First-principles data

Compound  Method  per-axis RMS thermal displacement of Ge atoms at 298 K from HSE06 [Å]  Average vibrational frequency of Ge (HSE06) [cm⁻¹]
wurtz-stannite Ag2CdGeS4  harmonic phonons in HSE06 (as a correction to r2SCAN's)  0.1003  211